Simulation summary

* Nb4AlGeC2 [P-6m2, no. 187]: r²SCAN a 3.174 angstrom, lattice constant c 13.25 angstrom, D_calc 7.112 g cm⁻³, avg. NN distance r_NN 2.343 angstrom, shortest interatomic distance d_min 2.190 angstrom
* SrZrPI [R3m], (11-20) surface, 6.0 Å film: r²SCAN WF 2.36 eV
* NiCu3Al [Cm, no. 8]: EAM (force field) volume per atom 12.6 Å³ per atom
* AgZnVO4, (100) film, about 8 Å thick, with sulfur in place of the outermost oxygen: r²SCAN ionization energy 6.67 eV
* Au2Sn2Sb [Cmc21, no. 36], Si-on-Sn substitution (SiSn) (next to 3 Au and 1 Sb), on 1 of 12 sublattice sites: r²SCAN+rVV10 density of states within about 0.4 eV of the Fermi energy 0.376 states/eV per atom
* Nb2Mo2CN3 [P3m1]: r²SCAN a 2.922 angstrom, lattice constant c 11.50 angstrom
* B3 beryllium monosulfide, Bi-on-Be substitution (BiBe), on 1 of 16 sublattice sites: HSE (remark: doubtful) total magnetic moment per cell 0.250 Bohr magnetons, max. atomic spin moment m_s 0.073 Bohr magnetons
* SrCo2Sb2 [I4/mmm, no. 139], (101) surface, 12.0 Å thin film: HSE net magnetization 0.77 μB/atom
* AgHg2GaSe4 [I-42m, no. 121], Bi-on-Hg substitution (BiHg), on 1 of 8 sublattice sites: revTPSS (remark: doubtful: it includes the strain energy of another functional's geometry) substitution energy E_sub 0.76 eV
* MnP-type palladium monosilicide [Pnma, no. 62], Li-on-Pd substitution (LiPd), on 1 of 16 sublattice sites: HISS density of states within about 0.4 eV of the Fermi energy 0.214 states/eV per atom
* Y2Ni4GeSb3 [P-4m2], Bi substituting for Sb (4-fold site), 1 in 12: HSE density of states within about 0.4 eV of the Fermi energy 0.357 states/eV per atom
* NbCuAl [I4mm, no. 107], (110) surface, 8.1 Å thin film: GGA-PBEsol density of states within about 0.2 eV of the Fermi energy 0.570 states/eV per atom